Computed values

With DFT-PBEsol, we obtain for a (10-10)-oriented surface of Co2Y3 in No. 164 (slab thickness = 11.9 Å) a specific surface energy of 1.56 J/m².

Calculations on AgAuCs6O2 in No. 187 with DFT-PBEsol yield an average volume per atom of 37.2 Å3/atom.